At the RPBE//rev-vdW-DF2 level, the reaction ZrI4* + SiI3* → ZrI3* + SiI4* on Si-terminated ZrSi2(021) (axes c < a < b) (remark: a lower path, on which other bonds change too, may exist; the barrier may be far too high, as the top wasn't joined to the reactant; no saddle, as the path falls straight to the products; further bonds break past the saddle) shows an E_a along the proposed path (from separately adsorbed reactants) of 0.76 eV.